DFT results

Pd3TiCa2As4 [P-4m2]; r²SCAN; first-neighbor distance r(Pd–As) 2.48 Å; first-neighbor distance r(Ti–As) 2.57 Å; first-neighbor distance r(Ca–Pd) 3.18 Å
La8Mg2Zn [C2/m]; r²SCAN; first-neighbor distance r(La–Mg) 3.31 Å; first-neighbor distance r(La–Zn) 3.31 Å
Pd7Fe [I4/mmm]; r²SCAN; first-neighbor distance r(Fe–Pd) 2.70 Å; first-neighbor distance r(Pd–Pd) 2.70 Å
In4TlCl5 [I4/m]; r2SCAN+rVV10; first-neighbor distance r(In–Cl) 3.08 Å; first-neighbor distance r(Tl–Cl) 3.16 Å
Ga2ZnAuLa [I-4m2]; r²SCAN; first-neighbor distance r(Ga–Ga) 2.49 Å; first-neighbor distance r(Au–Ga) 2.59 Å; first-neighbor distance r(Zn–Ga) 2.59 Å; first-neighbor distance r(La–Ga) 3.33 Å
VInF6 [R-3]; r2SCAN+U; first-neighbor distance r(V–F) 1.94 Å; first-neighbor distance r(In–F) 2.08 Å
CsCoScSe3 [Cmcm]; r2SCAN+rVV10; first-neighbor distance r(Co–Se) 2.38 Å; first-neighbor distance r(Sc–Se) 2.72 Å; first-neighbor distance r(Cs–Se) 3.58 Å
Sc2NpPuO8 [Cmmm]; r2SCAN+U; first-neighbor distance r(Np–O) 2.03 Å; first-neighbor distance r(Sc–O) 2.10 Å; first-neighbor distance r(Pu–O) 2.14 Å